Compound	Symmetry	Functional	RI at 589 nm (18° from the c axis)	589 nm refractive index along an indicatrix axis inclined at 17° to a	Refractive index along the b axis at 589 nm
BaAg2ZnF6	P21/c	r2SCAN shifted to the HSE06 gap	1.62	1.63	1.64